{"compound": "H⁻ production by DEA to gas-phase ZrHF with ZrF as the neutral fragment", "method": "CCSD(T)//ωB97X-D3(BJ)", "remark": "not checked against measurements; a ground state's spin is unsure", "reaction threshold energy from thermochemistry at 0 K [eV]": 2.07}
{"compound": "Cl⁻ production by DEA to gas-phase AlCl₂(OSiH₃) with AlCl(OSiH₃) as the neutral fragment", "method": "PBE0-D3(BJ)//ωB97X-D3(BJ)", "remark": "not checked against measurements", "reaction threshold energy from thermochemistry at 0 K [eV]": 1.35}